monoclinic Hf2ZrTaSe8 (space group Pm, #6)
functional: vdW-DF-cx
density of states within about 0.4 eV of the Fermi level: 0.309 states/eV per atom

orthorhombic Nb2AsP (space group Imm2, #44)
functional: PET-OMat-S (machine-learned potential)
lowest optical phonon at the zone centre (negative if imaginary): 110.2 cm⁻¹

cubic RuCoGaGe (space group F-43m, #216), Si dopant on a Ga site, substituted fraction x = 1/8
functional: HSE
substitution energy: 0.15 eV

trigonal Zn3S2Se (space group P31m, #157)
functional: r²SCAN
lattice constant a: 6.703 Å
lattice constant c: 6.354 Å

TaSnS3Se (space group P3m1), Cl substituting for S (site 2 of 3), 1 in 12
functional: r2SCAN-L
remark: doubtful: it includes the strain energy of another functional's geometry
substitution energy: 0.11 eV

tetragonal MgGa2 (space group I4/mmm, #139), Zn dopant on a Mg site, substituted fraction x = 1/9
functional: HSE12
density of states within about 0.4 eV of the Fermi level: 0.331 states/eV per atom

triclinic Co3Rh5Zn4B4 (space group P1, #1)
functional: r²SCAN
energy of formation: -0.29 eV/atom

tetragonal Pb3O4 (space group P42/mbc, #135), Mn dopant on a Pb site (3-fold site), substituted fraction x = 1/12
functional: r2SCAN+rVV10
remark: doubtful: the moment doesn't fit the electron count, so bands are partly filled on this k-mesh
net spin moment of the cell: 3.5 μB
largest spin moment on one atom: 3.214 μB

(001)-oriented monoclinic KScTi2O6 surface (space group C2/c, #15), film thickness 5.9 Å
functional: WC
ionization energy: 5.58 eV

CsFeGaF6 (space group P312)
functional: GGA-PBEsol
lowest optical phonon at the zone centre (negative if imaginary): 47.79 cm⁻¹

(010)-oriented monoclinic ScAgF4 surface (space group P21/c, #14), film thickness 5.2 Å
functional: HISS
calculated smallest direct gap: 6.171 eV

orthorhombic Mg4Zn4SeTe7 (space group Pmm2, #25)
functional: r²SCAN
bulk modulus: 44 GPa

Sn4Se3S5, 2D sheet
functional: LDA
remark: doubtful: the cell and its end members may not have kept one structure
energy of mixing from SnS2 and SnSe2 as such sheets: 5.278 meV/atom

α-Al2O3, P dopant on an Al site, substituted fraction x = 1/16
functional: vdW-DF2
remark: doubtful: it includes the strain energy of another functional's geometry
substitution energy: 7.56 eV

monoclinic Ga2Al4N3P3 (space group Cm, #8), neutral P antisite on the Ga site (4-fold site), relative to the pure elements, supercell of 24 atoms
functional: AM05
remark: doubtful: it includes the strain energy of another functional's geometry
defect formation energy: 1.96 eV

cubic Ir4InSe8 (space group F-43m, #216)
functional: MS-PBEl
remark: doubtful: it includes the strain energy of another functional's geometry
energy of formation: -0.24 eV/atom

(100)-oriented orthorhombic Rb2PdSSe surface (space group Imm2, #44), film thickness 3.7 Å
functional: r2SCAN+rVV10
calculated band gap: 0.55 eV

YPt2Al (space group R-3m), (11-20) surface, 6.5 Å film
functional: HSE
density of states within about 0.2 eV of the Fermi level: 0.413 states/eV per atom

triclinic Co2FeNi6 (space group P-1, #2)
functional: GGA-PBEsol
density of states within about 0.4 eV of the Fermi level: 1.137 states/eV per atom
spin polarisation near the Fermi level: -61.05 %
largest spin moment on one atom: 2.642 μB

(100)-oriented tetragonal Hf2TiNbN4 surface (space group I-4m2, #119), film thickness 6.6 Å
functional: HSE
calculated band gap: 0.00 eV

monoclinic In3GaP2Sb2 (space group Pm, #6), neutral Sb monovacancy (next to 1 Ga and 3 In), 32 atoms/cell
functional: HSE03
density of states within about 0.4 eV of the Fermi level: 0.117 states/eV per atom

rhombohedral GeTiTe3 (space group R-3, #148), 2D sheet, 1L
functional: HSE06+D3(BJ)
remark: doubtful
calculated band gap: 0.73 eV

trigonal RbCdInCl6 (space group P312, #149)
functional: HSE
volume: 32.2 Å³/atom

rhombohedral Ta5Ti3C8 (space group R3m, #160)
functional: HSEsol
density of states within about 0.4 eV of the Fermi level: 0.230 states/eV per atom

tetragonal TiPd8 (space group I4/mmm, #139)
functional: GGA-PBEsol
lowest optical phonon at the zone centre (negative if imaginary): 119.9 cm⁻¹

monoclinic In3Ga5P4As4 (space group Cm, #8)
functional: B3LYP
remark: doubtful: it includes the strain energy of another functional's geometry
energy of mixing from In2PAs and Ga2PAs in the Pmc21 structure: 26.02 meV/atom

rhombohedral Ca2BiSbO6 (space group R-3, #148), W dopant on a Sb site, substituted fraction x = 1/4
functional: r²SCAN
remark: doubtful
substitution energy: -1.62 eV

AuSnBi (space group F-43m), (110) surface, 4.8 Å film
functional: r²SCAN
density of states within about 0.2 eV of the Fermi level: 0.434 states/eV per atom

(100)-oriented orthorhombic Mg2Zn3S5 surface (space group Imm2, #44), film thickness 3.9 Å
functional: HSE
mean distance to the nearest neighbour: 2.279 Å
distance between the film's outermost nuclei: 2.495 Å
shortest distance between two atoms: 2.252 Å

BaAgBiTe3 (space group P21/m), (010) surface, 9.0 Å film
functional: r2SCAN+rVV10
calculated band gap: 1.30 eV

monoclinic YRuAl11 (space group C2/m, #12), Lu dopant on an Y site, substituted fraction x = 1/4
functional: optB88-vdW
density of states within about 0.4 eV of the Fermi level: 0.411 states/eV per atom

tetragonal In5Ga2As7 (space group I-4m2, #119), neutral Ga antisite on the In site (site 1 of 3), 28 atoms/cell
functional: HSEsol
calculated widest gap near the Fermi level: 0.345 eV
calculated gap between filled and empty levels: 0.345 eV